compound, system, method, remark, result
gaseous Et2O, name: diethyl ether, CCSD(T)//ωB97X-D3(BJ), -, vertical ionization energy 9.86 eV; adiabatic ionization energy 9.56 eV
gaseous InH2(OSiMe3), name: dihydrido(trimethylsiloxo)indium, ωB97M-V//ωB97X-D3(BJ), not checked against measurements, vertical ionization energy 9.64 eV; adiabatic ionization energy 8.64 eV; vertical electron affinity 0.17 eV; adiabatic electron affinity 0.88 eV; anion vertical detachment energy 1.84 eV
gaseous GeH3Br, name: bromogermane, ωB97M-V//ωB97X-D3(BJ), -, vertical ionization energy 10.47 eV
gaseous NbF3Cl2, name: dichlorotrifluoroniobium, B2GP-PLYP-D3(BJ)//ωB97X-D3(BJ), not checked against measurements, vertical ionization energy 12.56 eV; adiabatic ionization energy 10.92 eV; vertical electron affinity 1.82 eV; adiabatic electron affinity 2.69 eV; anion vertical detachment energy 3.19 eV
gaseous OsO2, name: osmium dioxide, PBE0-D3(BJ)//ωB97X-D3(BJ), -, vertical ionization energy 10.29 eV
gaseous Mg(OAc)2, name: bis(acetato)magnesium, PBE0-D3(BJ)//ωB97X-D3(BJ), not checked against measurements, vertical ionization energy 10.38 eV; adiabatic ionization energy (the cation is rearranged) 9.79 eV
gaseous TaCl2I, name: dichloroiodotantalum, CCSD(T)//ωB97X-D3(BJ), not checked against measurements; a ground state's spin is unsure, vertical ionization energy 7.41 eV; adiabatic ionization energy 7.29 eV; adiabatic electron affinity 1.60 eV
gaseous RhCp(CO)(NCMe), name: (acetonitrile)(carbonyl)(cyclopentadienyl)rhodium, B2GP-PLYP-D3(BJ)//ωB97X-D3(BJ), not checked against measurements, vertical ionization energy 6.41 eV; adiabatic ionization energy 6.23 eV; adiabatic electron affinity (the anion is rearranged) 0.56 eV; anion vertical detachment energy (the anion is rearranged) 1.89 eV
gaseous Se(NCO)2, name: bis(isocyanato)selenium, CCSD(T)//ωB97X-D3(BJ), not checked against measurements, vertical ionization energy 9.26 eV; adiabatic ionization energy 8.85 eV; adiabatic electron affinity 2.25 eV; anion vertical detachment energy 3.99 eV
gaseous MoO2Cl2(OMe2), name: dichloro(dimethyl ether)dioxomolybdenum, B2GP-PLYP-D3(BJ)//ωB97X-D3(BJ), not checked against measurements, vertical ionization energy 10.97 eV; adiabatic ionization energy (the cation is in loosely held pieces) 9.92 eV; vertical electron affinity 0.96 eV; adiabatic electron affinity (the anion is in loosely held pieces) 2.09 eV; anion vertical detachment energy (the anion is in loosely held pieces) 2.90 eV
gaseous Mo(OAc)3, name: tris(acetato)molybdenum, B2GP-PLYP-D3(BJ)//ωB97X-D3(BJ), not checked against measurements, vertical ionization energy 8.03 eV; adiabatic ionization energy 7.17 eV; adiabatic electron affinity 0.74 eV; anion vertical detachment energy 2.97 eV
gaseous MoO(acac), name: (acetylacetonato)oxomolybdenum, r2SCAN-D4//ωB97X-D3(BJ), not checked against measurements; a ground state's spin is unsure, vertical ionization energy 6.57 eV; adiabatic ionization energy 6.50 eV; vertical electron affinity 0.87 eV; adiabatic electron affinity 1.10 eV
gaseous InCl2(OMe), name: dichloro(methoxo)indium, B2GP-PLYP-D3(BJ)//ωB97X-D3(BJ), not checked against measurements, vertical ionization energy 10.49 eV; adiabatic ionization energy 9.63 eV; vertical electron affinity 0.87 eV; adiabatic electron affinity 2.10 eV; anion vertical detachment energy 3.33 eV
gaseous GaMe(tBu), name: (tert-butyl)(methyl)gallium, r2SCAN-D4//ωB97X-D3(BJ), not checked against measurements, vertical ionization energy 6.71 eV; adiabatic ionization energy 5.81 eV; vertical electron affinity 0.63 eV; adiabatic electron affinity 1.03 eV; anion vertical detachment energy 1.27 eV
gaseous C2H5I, name: iodoethane, B2GP-PLYP-D3(BJ)//ωB97X-D3(BJ), -, vertical ionization energy 9.21 eV; adiabatic ionization energy 9.13 eV
gaseous SnMe2F, name: fluorodimethyltin, r2SCAN-D4//ωB97X-D3(BJ), not checked against measurements, vertical ionization energy 8.05 eV; adiabatic ionization energy 7.14 eV; vertical electron affinity 1.36 eV; adiabatic electron affinity 2.02 eV; anion vertical detachment energy 2.34 eV
gaseous InMe2(OiPr), name: isopropoxodimethylindium, r2SCAN-D4//ωB97X-D3(BJ), not checked against measurements, vertical ionization energy 8.55 eV; adiabatic ionization energy 7.88 eV; adiabatic electron affinity 0.66 eV; anion vertical detachment energy 1.43 eV
gaseous Fe(CO)3, name: tricarbonyliron, CCSD(T)//ωB97X-D3(BJ), not checked against measurements; a large triples correction; spin-contaminated, vertical ionization energy 7.50 eV
gaseous SiH(OMe), name: hydrido(methoxo)silicon, B2GP-PLYP-D3(BJ)//ωB97X-D3(BJ), not checked against measurements, vertical ionization energy 8.86 eV; adiabatic ionization energy 8.28 eV; vertical electron affinity 0.13 eV; adiabatic electron affinity 0.32 eV; anion vertical detachment energy 0.47 eV
gaseous MeOCH2CH2OMe, "name: 1,2-dimethoxyethane", PBE0-D3(BJ)//ωB97X-D3(BJ), -, vertical ionization energy 9.33 eV; adiabatic ionization energy 8.65 eV
gaseous MnOF2, name: difluorooxomanganese, PBE0-D3(BJ)//ωB97X-D3(BJ), not checked against measurements, vertical ionization energy 11.63 eV; adiabatic ionization energy 11.42 eV; adiabatic electron affinity 2.92 eV; anion vertical detachment energy 3.73 eV
gaseous SeH(SiH3), name: hydrido(silyl)selenium, ωB97M-V//ωB97X-D3(BJ), not checked against measurements, vertical ionization energy 9.36 eV; adiabatic ionization energy 9.11 eV
gaseous SiCl2(py), name: dichloro(pyridine)silicon, PBE0-D3(BJ)//ωB97X-D3(BJ), not checked against measurements, vertical ionization energy 7.89 eV; adiabatic ionization energy 7.01 eV; vertical electron affinity 0.82 eV; adiabatic electron affinity 1.31 eV; anion vertical detachment energy 1.65 eV
gaseous Al(NH2)3, name: triamidoaluminium, PBE0-D3(BJ)//ωB97X-D3(BJ), -, vertical ionization energy 8.83 eV
gaseous TeOCl2, name: dichlorooxotellurium, CCSD(T)//ωB97X-D3(BJ), not checked against measurements, vertical ionization energy 10.74 eV; adiabatic ionization energy 10.41 eV; vertical electron affinity 0.88 eV; anion vertical detachment energy 3.96 eV
gaseous RuCl(OH), name: chloro(hydroxo)ruthenium, r2SCAN-D4//ωB97X-D3(BJ), not checked against measurements, vertical ionization energy 9.38 eV; adiabatic ionization energy 8.90 eV; vertical electron affinity 1.82 eV; adiabatic electron affinity 1.93 eV; anion vertical detachment energy 2.02 eV
gaseous TaOCl, name: chlorooxotantalum, ωB97M-V//ωB97X-D3(BJ), not checked against measurements; a ground state's spin is unsure; spin-contaminated; lacks the spin-orbit correction, vertical ionization energy 8.07 eV; adiabatic ionization energy 7.93 eV; vertical electron affinity 1.59 eV; adiabatic electron affinity 1.77 eV
gaseous AlBrI, name: bromoiodoaluminium, B2GP-PLYP-D3(BJ)//ωB97X-D3(BJ), not checked against measurements, vertical ionization energy 8.15 eV; vertical electron affinity 1.86 eV; adiabatic electron affinity 2.48 eV; anion vertical detachment energy 2.92 eV
gaseous MoCpH(CO)2, name: dicarbonyl(cyclopentadienyl)hydridomolybdenum, ωB97M-V//ωB97X-D3(BJ), not checked against measurements; a ground state's spin is unsure, vertical ionization energy 7.39 eV; adiabatic ionization energy 7.05 eV; vertical electron affinity 1.26 eV; adiabatic electron affinity 1.77 eV
gaseous RhOCl, name: chlorooxorhodium, r2SCAN-D4//ωB97X-D3(BJ), not checked against measurements, vertical ionization energy 9.81 eV; vertical electron affinity 2.38 eV; adiabatic electron affinity 2.78 eV; anion vertical detachment energy 3.07 eV
gaseous MoOCl(NMe2), name: chloro(dimethylamido)oxomolybdenum, r2SCAN-D4//ωB97X-D3(BJ), not checked against measurements; a ground state's spin is unsure, vertical ionization energy 7.52 eV; adiabatic ionization energy 7.18 eV; vertical electron affinity 0.99 eV; adiabatic electron affinity 1.20 eV
gaseous CH2NH2, name: aminomethyl radical, PBE0-D3(BJ)//ωB97X-D3(BJ), not checked against measurements, vertical ionization energy 7.17 eV